Computed values

| crystal | space group | system | method | remark | result |
|---|---|---|---|---|---|
| ZnHf3N2 | P63/mmc | - | r²SCAN | - | energy of formation -1.3 eV/atom |
| KInS2 | P212121 | - | r2SCAN+rVV10 | - | density 3.27 g/cm³; energy above competing phases 21 meV/atom; cohesive energy 3.57 eV/atom |
| Li2Hg3Cd6GeTe4Se8 | P-4 | - | r2SCAN+rVV10 | - | net moment 0.0 μB/atom |
| NaGaSi2O6 | Pbca | - | BEEF-vdW | - | energy of formation -2.4 eV/atom |
| Ru3Sn4Sb3 | Im-3m | - | r²SCAN | - | shear modulus 85 GPa; Young's modulus 208 GPa |
| ZnBeS2 | Pna2_1 | substitutional P on the S site | the study of a defect (r2SCAN, against HSE06's band edges, with one trapped carrier's self-interaction removed) | - | defect's formation energy in mid-gap, under the growth that favours it 0.45 eV |
| In2O3(11-23) surface | R-3 | - | r²SCAN | - | surface energy 1.3 J/m2 |
| Mg2SnGeAs4 | I-42m | (102) surface | r²SCAN | on (102), next to As and Sn | barrier to splitting gaseous H2 in r2SCAN 0.41 eV; barrier to splitting adsorbed H2 in r2SCAN 0.51 eV; transition-state energy for splitting H2 in r2SCAN 0.41 eV; energy of H2's fragments side by side in r2SCAN -0.32 eV |